At the r2SCAN level, an O atom (bonded to 4 In at 2.12 to 2.27 Å) in amorphous indium gallium oxide with an atomic In:Ga ratio of 2:1 (quenched, defect-free, sample ID 8) (remark: such values missed their lab check; a learned potential made the glass) shows an electric quadrupole coupling constant C_Q of the O-17 nucleus of 3.73 MHz and a quadrupolar asymmetry parameter η_Q of 0.15. According to B3LYP-D4/C-PCM, the fourth transition state in the aqueous cleavage of the Si-N bond of Si(NHSiH3)(NH2)2-NHSiH3 (a cluster model of silicon nitride) by HF with HCl (3 further explicit waters, etchant at 1 mol/L, its parts already together, associative path; at this point: Si-N breaks) has a Si–N(leaving group) distance of 3.352 angstrom and an imaginary frequency magnitude of 54 cm^-1. According to BEEF-vdW on rescaled rev-vdW-DF2 geometries, outward B diffusion at W(110) (B areal density 1.8 nm⁻², from the energetically preferred site 2.15–4.3 Å below the surface to that in the top 2.15 Å) (remark: not checked against measurements) has an overall energy barrier without zero-point correction of 1.69 eV. According to HSE06 on r²SCAN geometries, an O atom (bonded to 3 Ga at 1.86 to 1.93 Å) (the lower in coupling of 2 such) in amorphous Ga-Zn oxide (Ga:Zn = 5:1) (defect-free, quenched sample 7) (remark: such values missed their lab check; a learned potential made the glass) has an electric quadrupole coupling constant C_Q of the O-17 nucleus of 3.23 MHz. According to r2SCAN, an O atom (bonded to 1 In, 1 Ga and 1 Zn; 2.57 Å from the defect) at an O vacancy holding two H (charge 0; as two H on metals; the missing O was bonded to 3 In and 1 Ga; nearest metals Ga at 1.9 Å, In at 2.3 Å, In at 2.4 Å, In at 2.8 Å and Zn at 3.3 Å) in underdense amorphous InGaZnO4 of density 5.53 g/cm³ (remark: not checked against measurements; a learned potential made the glass; includes a lasting rearrangement of the glass; with the core hole its sign may differ) has a ΔE_B(O 1s, initial state) with respect to the pristine-film O average of -0.37 eV and an initial-state O 1s core-level binding energy shift relative to the same atom in the defect-free structure of 0.06 eV. According to r²SCAN molecular dynamics, a recoiling Sb atom in GaSb (space group F-43m) (bonded to 4 Ga, 144-atom cell at 0 K, kicked about 3° off [100], 52° from pointing at a bonded neighbour, on a line that passes 2.0 Å from the Ga atom 4.7 Å ahead) (remark: not checked against measurements; the atoms were still rearranging at a trajectory's end; from the kinematics of one head-on collision with a free atom) has a kinematic threshold energy E_th of incident H ions for any lasting lattice damage of 384 eV, a kinematic threshold energy E_th of incident He ions for any lasting lattice damage of 101 eV, a kinematic threshold energy E_th of incident B ions for any lasting lattice damage of 41.7 eV, a kinematic threshold energy E_th of incident F ions for any lasting lattice damage of 26.8 eV, a kinematic threshold energy E_th of incident Ar ions for any lasting lattice damage of 16.8 eV and a kinematic threshold energy E_th of incident As ions for any lasting lattice damage of 13.3 eV. At the rev-vdW-DF2 level, an ordered monolayer of the phosphonic acid C12H24F3O3P (R-PO(OH)2 → RPO3H* + ½ H2, R = 12,12,12-trifluorododecyl) on clean Ni(111) (1-molecule cell, 3.21 molecules/nm²) (remark: not checked against measurements; uncertain by about 0.2 μB) shows an adsorbate-induced shift in the spin moment of the FM slab of 0.1 μB per molecule. At the HSE06 ΔSCF on r²SCAN+rVV10 geometries level, an F atom (bonded to Xe) of intact adsorbed XeF2 on F-terminated amorphous HfO2 (6.7 F nm⁻²) (at a coverage of 0.84/nm²) (remark: its lab check passed, but had no case like this; one small patch, and a learned potential made the glass; the surface is metastable, as it has a lower form; at best metastable, as a reacted form is lower; less sure, as electrons probably drifted into a level that the hole pulls down) shows a F 1s BE (vs. E_vac of the adsorbate-free surface, one-point calibration to experiment) of 691.09 eV. According to r2SCAN, an In atom (bonded to 7 O; to 6 O without the defect; 2.87 Å from the defect) at interstitial H (charge -1; as a hydroxyl; nearest metals In at 2.5 Å, In at 2.7 Å, In at 2.9 Å, In at 2.9 Å and In at 3.1 Å) in amorphous In2O3 (remark: not checked against measurements; a learned potential made the glass; the structure isn't a minimum in HSE06; it may ionize in a larger cell; metals trap two of the electrons, and in HSE06 such forms are almost never as stable as charge +1; without the cell's charged background, about 0.2 eV higher per unit of positive charge; with the core hole its sign may differ) has a ΔE_B(In 1s, initial state) with respect to the pristine-film In average of 0.01 eV and an initial-state In 1s core-level binding energy shift relative to the same atom in the defect-free structure of -0.08 eV. At the r²SCAN+rVV10 level, the ligand transfer Cl* + Ga(CH3)3 → CH3* + GaCl(CH3)2, which hands CH3 to a top Mg atom (originally bonded to 5 Cl) on MgCl2(10-14) (1.56 nm² cell) shows a bond distance of the new C–Mg bond in the final state of 2.24 angstrom. According to r2SCAN, interstitial chlorine in a stack of amorphous Al2O3 sandwiched between Ru(0001) electrodes (interface 1, 2.0 Å from the electrode's surface plane, 10.5×10¹³ /cm²) (remark: one site in one model; only its sign was checked against measurements) has an electron Schottky barrier shift (positive if the effective work function rises) of -0.01 eV. According to r²SCAN with HSE06 band edges, interstitial F in Zn4SeS3 (space group P-43m) (an ordered alloy, with the pure elements as reservoirs) (remark: a lower state may be missing; not checked against measurements) has a defect formation energy at mid-gap of -2.31 eV and a favoured charge state with the Fermi energy at the middle of the band gap of -1 e.